First-principles data

At the r2SCAN level, a Zn atom (neighbours O at 2.02 and 2.09 Å; H at 1.63 and 1.70 Å; nearest metal Ga at 3.08 Å; 1.54 Å from the defect) at an O vacancy holding two H (charge 0; as two H on metals; the missing O was bonded to 1 Ga and 2 Zn; nearest metals Zn at 1.5 Å, Zn at 2.7 Å, Zn at 2.8 Å, Zn at 3.5 Å and Ga at 3.5 Å) in amorphous-phase InGaZnO4 (remark: such values missed their lab check; a learned potential made the glass; the structure isn't a minimum in HSE06; includes a lasting rearrangement of the glass) shows a nuclear quadrupole coupling constant C_Q of ⁶⁷Zn of 13.8 MHz and an asymmetry parameter of the nuclear quadrupole interaction of 0.09.